[CCSD(T)//PBE0-D3(BJ)] gas-phase reaction BH2(NH2) → BH + NH3 (remark: not checked against measurements): ΔH_298K for the reaction = 472.0 kJ/mol
[RPBE] 2-atom Pd cluster on bare NiSi(010), in the setting Pnma, whose b is the shortest axis, lowest form found, including any reaction with the surface (remark: the same calculation in r2SCAN+rVV10 missed its lab check; may include a change of the surface itself; it reacts with the surface, and a lower structure may well be missing; this method wrongly makes the bulk metal magnetic; the thin slab distorts; the surface is metastable, as it has a lower form): energy per atom relative to the bulk metal = -0.95 eV